Crystal  Space group  System  Functional  Remark  Result
unsupported (001) slab of rutile TiO2 (space group P42/mnm) containing 5 cation layers  -  bare  one-shot HSE06 on r²SCAN+rVV10 orbitals and geometries  this method missed its lab check; the k-mesh can miss a band edge  ionisation energy (from the bulk band edge, mean of both faces) 6.34 eV
am-Al2O3 with a surface OH concentration of 7.2 per nm²  -  C atom (bonded to 3 F and C; one of 2 alike) of intact adsorbed hexafluoroacetylacetone (enol), coverage 0.90 per nm²  r²SCAN on r²SCAN+rVV10 geometries  one small patch, and a learned potential made the glass; the surface is metastable, as it has a lower form; less sure, as electrons probably drifted into a level that the hole pulls down  Bader charge of C (with the core hole, counting its charge) 0.90 e; adsorbate's gain of Bader electrons with the core hole (which overstates the charge transfer) 0.14
diffusion of the Rh self-interstitial along the Σ3 (112)[1-10] symmetric tilt grain boundary in CsCl-type RhAl  -  -  RPBE  not checked against measurements  segregation energy from the same defect in bulk RhAl (negative if bound) -2.42 eV
cubic CoSi2  Fm-3m  off-center Zr on Co's site  r²SCAN + defect scattering theory  not checked against measurements; may not be converged with the cell's size  residual resistivity in the dilute limit 21.1 μΩ cm per at.%
Cl substituting for Ni at the coincidence interface of Si-terminated NiSi2(111) with Ti-terminated TiN(111)  -  one solute atom per 0.88 nm², matched at 7:12 surface cells, rotated by 10.9°, TiN strained by -2.8% and -2.8%  r²SCAN  not checked against measurements; an idealized interface, with no sites tried inside the TiN; the conductor would break within itself first  free-surface segregation energy from a substitutional site in bulk NiSi2 (negative if bound) (solute on the NiSi2 fracture surface) -5.55 eV
the gas-phase dissociation ZnCl2(C2H4) → ZnCl2 + C2H4  -  -  ωB97M-V//ωB97X-D3(BJ)  not checked against measurements  bond dissociation energy at 0 K 0.33 eV
CaF2(111) surface  -  reaction Ca* + 2 F* + HBr(g) → Ca vacancy + CaFBr(g) + HF(g) at a top Ca atom (originally bonded to 7 F), 1.52 nm² cell  RPBE//r²SCAN+rVV10  r2SCAN+rVV10 missed its lab check on which materials etch  overall reaction energy per atom removed 4.44 eV
O adatom on a bare Cu(110) slab  -  coverage 0.93 per nm²  vdW-DF2  the same calculation in r2SCAN+rVV10 missed its lab check  adsorption energy (negative if bound) -4.20 eV; adsorption energy (against half a free O2 molecule) -1.50 eV
the aqueous cleavage of the Si-N bond of SiH3-NHSiH3 (a cluster model of hydrogen-rich nitride or polysilazane) by acid hydrolysis with H3O⁺  -  3 further explicit waters, etchant at 1 mol/L, associative path  ωB97M-V/SMD//B3LYP-D4  this method missed its lab check; the change with temperature is unreliable; rough, as its top isn't a saddle; ωB97M-V's Si-N barriers are far below those from measured etch rates  Gibbs energy barrier at 80 °C (largest rise from the reactants or any minimum reached first) 47.1 kJ/mol; log10 of the Eyring rate per bond in s⁻¹ (80 °C, 1 mol/L of etchant) 5.9; Gibbs energy barrier at 160 °C (largest rise from the reactants or any minimum reached first) 58.8 kJ/mol; log10 of the Eyring rate per bond in s⁻¹ (160 °C, 1 mol/L of etchant) 5.9
clean strained Si(001)-(2×1), ε_∥ = −1.5%  -  reaction P (second layer) + Si (top layer) → P (top layer) + Si (second layer) (direct exchange between the top two layers; the two bonded atoms swap places directly, with no adatom or vacancy to help), 2.29 nm² cell  HSE06-D3(BJ)//r²SCAN+rVV10  not checked against measurements; its electronic state is in doubt  reaction energy -0.72 eV; reaction energy (to the product, at the best site found) -0.77 eV
MgO  -  vacancy-assisted diffusion of substitutional Cl on O sites, path: the lowest for long-range travel, charge +1  DD-r²SCAN  not checked against measurements  migration barrier 4.97 eV
intact O2 molecule in the interstitial space of amorphous In–Ga–Zn oxide (In/Ga/Zn = 1/3/2)  -  at a site beside a void where it rests at charge 0 as a triplet O2 molecule, with O bonded to no metal, and O bonded to no metal  HSE06 (relaxed in HSE06)  a learned potential made the glass; not checked against measurements, and a related check on crystals missed; one site in one model  effective correlation energy U -0.01 eV
gas-phase dissociative ionization e⁻ + PMe3 → PMe2 + CH3⁺ + 2 e⁻  -  -  ωB97M-V//ωB97X-D3(BJ)  not checked against measurements  thermochemical threshold energy at 0 K 12.89 eV
a-Ga-Zn-O (cation ratio Ga:Zn = 1:5)  -  O atom (bonded to 4 Zn; 2.79 Å from the defect) at an O vacancy holding one H (charge -1; as H on metal; the missing O was bonded to 1 Ga and 3 Zn; nearest metals Zn at 1.4 Å, Zn at 1.9 Å, Zn at 2.0 Å, Ga at 2.3 Å and Zn at 3.3 Å)  HSE06 on r²SCAN geometries  such values missed their lab check; a learned potential made the glass; it may ionize in a larger cell; metals trap two of the electrons, and in HSE06 such forms are almost never as stable as charge +1  quadrupole coupling C_Q of ¹⁷O 1.67 MHz
a-In-Zn-O (cation ratio In:Zn = 2:1)  -  In atom (bonded to 6 O at 2.07 to 2.27 Å), defect-free, quenched sample 2  HSE06 on r²SCAN geometries  such values missed their lab check, which had only other elements; a learned potential made the glass  quadrupole coupling C_Q of ¹¹⁵In -182 MHz
β1-NiZn  P4/mmm  averaged over orientations, single crystal with fully diffuse surfaces  RPBE + a Boltzmann size-effect model  not checked against measurements; its bulk resistivity comes from a calculation that missed its lab check  square-wire resistivity at 295 K (5 nm wide) 27.8 μΩ cm; square-wire resistivity at 295 K (10 nm wide) 16.2 μΩ cm; square-wire resistivity at 295 K (20 nm wide) 10.4 μΩ cm; square-wire resistivity at 295 K (50 nm wide) 6.83 μΩ cm